Calculated properties

crystal	space group	functional	result
tetragonal Ba2InUO6	I4/m	r2SCAN+U	magnitude of e²qQ/h at the In site 2.05 MHz; highest In NQR frequency 0.342 MHz
tetragonal SrCu4Ga4	I4/m	r²SCAN	magnitude of e²qQ/h at the Cu site 20.4 MHz; highest Cu NQR frequency 10.2 MHz; electric field gradient (EFG) Vzz at gallium nuclei -4.41 ×10²¹ V/m²; quadrupole asymmetry parameter for gallium 0.16; magnitude of e²qQ/h at the Ga site 18.2 MHz; highest Ga NQR frequency 9.15 MHz
tetragonal Ca2CuZn3Ge4	P-4m2	r²SCAN	magnitude of e²qQ/h at the Cu site 4.25 MHz; highest Cu NQR frequency 2.13 MHz
tetragonal VNi14Ge	P4/mmm	r²SCAN	magnitude of e²qQ/h at the Ge site 1.13 MHz; highest Ge NQR frequency 0.188 MHz
tetragonal LaAu8Al4	I4/mmm	r²SCAN	magnitude of e²qQ/h at the Al site 2.69 MHz; highest Al NQR frequency 0.805 MHz
trigonal TlSnVCl6	P312	r2SCAN+U+rVV10	magnitude of e²qQ/h at the V site 8.61 MHz; highest V NQR frequency 1.84 MHz; electric field gradient (EFG) Vzz at chlorine nuclei -8.30 ×10²¹ V/m²; quadrupole asymmetry parameter for chlorine 0.63; magnitude of e²qQ/h at the Cl site 16.4 MHz; highest Cl NQR frequency 8.71 MHz
trigonal LiMgAlH6	P321	r²SCAN	magnitude of e²qQ/h at the Mg site 1.68 MHz; highest Mg NQR frequency 0.503 MHz
rhombohedral Sr2Pd6GaP	R-3m	r²SCAN	magnitude of e²qQ/h at the Ga site 70.0 MHz; highest Ga NQR frequency 35.0 MHz; electric field gradient (EFG) Vzz at phosphorus nuclei 2.78 ×10²¹ V/m²; quadrupole asymmetry parameter for phosphorus 0.00
Ni3Cu	P63/mmc	r²SCAN	magnitude of e²qQ/h at the Cu site 5.69 MHz; highest Cu NQR frequency 2.84 MHz
monoclinic K2NHS2O7	P21/c	r²SCAN	magnitude of e²qQ/h at the H site 0.209 MHz; highest H NQR frequency 0.167 MHz
tetragonal CsK2SbS4	I-42m	r2SCAN+rVV10	magnitude of e²qQ/h at the K site 5.00 MHz; highest K NQR frequency 2.50 MHz; electric field gradient (EFG) Vzz at antimony nuclei 1.81 ×10²¹ V/m²; quadrupole asymmetry parameter for antimony 0.00; magnitude of e²qQ/h at the Sb site 23.8 MHz; highest Sb NQR frequency 7.13 MHz
CuCoPtS4	Imma	r²SCAN	magnitude of e²qQ/h at the Co site 34.3 MHz; highest Co NQR frequency 7.27 MHz